CoNiSi<sub>2</sub> [#123], -1.2% biaxial strain in the (100) plane by DFT-LDA => volume 10.4 Å³/atom
hcp Ag [P63/mmc], -3.6% biaxial strain in the (0001) plane, other dimensions held by GGA-PBE => mean distance to the nearest neighbour 2.825 Å, shortest distance from Ag to its first shell of neighbours 2.825 Å, longest distance from Ag to its first shell of neighbours 2.902 Å
C<sub>4</sub>Ge<sub>2</sub>Nb<sub>3</sub>Sn<sub>3</sub> [#156] by DFT-LDA => volume 17.7 Å³/atom
Cs<sub>2</sub>HfS<sub>3</sub> [#11] by GGA-PBEsol => volume 28.5 Å³/atom
ScTaO4 [P-4m2], on the lattice of VTaO4 by AM05 (remark: doubtful) => mean electron mass 0.61 m_e
AsClCuMg [#119] by GGA-PBE => density of states within about 0.2 eV of the Fermi level 0.434 states/eV per atom
GaLi<sub>3</sub>PbTe<sub>4</sub> [#215] by PET-OMAD-S (machine-learned potential) => bulk modulus 31 GPa
F<sub>6</sub>MnNa<sub>2</sub> [#225] by GGA-PBEsol (remark: doubtful) => mean electron mass 6.37 m_e
TaMoS3Se [P3m1] by PBE+D3(BJ) => energy of formation -1.01 eV/atom
2H delafossite copper(I) gallium oxide by GGA-PBEsol (remark: doubtful) => hole mass (harmonic mean over directions) 3.416 m_e
FeMoNi<sub>2</sub>P<sub>2</sub> [#38] by SevenNet-0 (machine-learned potential) (remark: without LO-TO splitting) => top optical phonon 384 cm-1
MgPb3 [Pm-3m] by MACE-MPA-0 (machine-learned potential) => lowest optical phonon at the zone centre (negative if imaginary) 42.25 cm⁻¹
CoPtPd2Si4 [Pm], +2% uniaxial strain along [010], other dimensions held by DFT-LDA => density of states within about 0.2 eV of the Fermi level 0.289 states/eV per atom
CoCuSi<sub>4</sub> [#166], +4.5% biaxial strain in the (0001) plane by GGA-PBEsol => strain normal to the (0001) plane -3.251 %
Br<sub>5</sub>Cs<sub>3</sub>Mn [#140] by r2SCAN meta-GGA (remark: doubtful) => mean electron mass 6.52 m_e
PtS<sub>2</sub>Se<sub>2</sub>Sn, nanosheet, +2% uniaxial strain in its plane, at right angles to a shortest lattice vector, other dimensions held by GGA-PBEsol (remark: doubtful) => electron affinity 4.57 eV